We ran SG4 on a Na_Ca center in tetragonal CaHfPd6 (space group P4/mmm) (site fraction 1/4) and found that its average DOS within approximately ±0.4 eV of the Fermi level is 0.694 states/eV per atom.

We ran EAM (force field) on the rhombohedral CoCuAl5(11-20) surface (space group R3m) (7.0-Å-thick slab) and found that its E_surf is 1.26 J/m2.

We ran HSE06+D3 on a sheet of In3GaSe3S (space group Pmc21) (2 layers) (remark: doubtful) and found that its conduction band minimum below the vacuum level is 4.32 eV.

We ran PBEsol+DMFT on the monoclinic MgRuO4(001) surface (space group P2/c) (7.6-Å-thick slab) and found that its largest persistent d-electron local moment in the paramagnet is 1.173 Bohr magnetons and its largest equal-time local magnetic moment of any d shell is 1.957 Bohr magnetons.

We ran r²SCAN+SOC on the tetragonal MgHfBi(100) surface (space group P4/nmm) (8.7-Å-thick slab) and found that its work function Φ is 3.95 eV.

We ran RS-DDH on a Hg_Cd center (next to 2 S and 2 Se) in orthorhombic Cd3ZnS3Se (space group Amm2) (site fraction 1/12) and found that its computed largest spacing between adjacent energy levels near the Fermi level is 1.835 eV and its computed energy gap between occupied and unoccupied states is 1.835 eV.

When the rhombohedral YSc2Pd4Zn(11-20) surface (space group R-3m) (9.1-Å-thick slab) is calculated with r2SCAN, the E_surf is 1.22 J/m2.

We ran PBEsol on a Ba_Cs center in trigonal Cs2MoF6 (space group P-3m1) (site fraction 1/6) and found that its total spin moment ms of the cell is 7 Bohr magnetons.